{"compound": "Mg4Hf4Sb3As", "space_group": "Amm2, no. 38", "method": "DFT (r2SCAN)", "density of states N(E) averaged over approximately EF ± 0.4 eV [states/eV per atom]": 0.414, "isotropic shear modulus μ (Hill approximation) [GPa]": 42.72, "VRH-averaged elastic modulus E [GPa]": 108.2, "enthalpy of mixing ΔH_mix from the I4/mmm end members MgHfSb and MgHfAs [meV atom⁻¹]": 13.78, "νH": 0.267, "longitudinal sound velocity vl (polycrystalline) [km/s]": 4.157}
{"compound": "Sr3LaMgIn3", "space_group": "R3m", "method": "r2SCAN+SOC", "density of states N(E) averaged over approximately EF ± 0.4 eV [states/eV per atom]": 0.608}
{"compound": "rhombohedral nickel carbide", "system": "tantalum at the nickel position, x_Ta = 16.7%", "method": "DFT (PBEsol)", "remark": "doubtful: the average over energy may be far from the value at the Fermi level itself, and can even change the other way", "density of states N(E) averaged over approximately EF ± 0.4 eV [states/eV per atom]": 0.574}
{"compound": "Co3Al", "space_group": "Fm-3m, no. 225", "method": "DFT (PBEsol)", "density of states N(E) averaged over approximately EF ± 0.4 eV [states/eV per atom]": 1.164, "spin polarisation of the electronic states near the Fermi level [%]": -64.52, "largest local magnetic moment (spin contribution) [μB]": 1.723}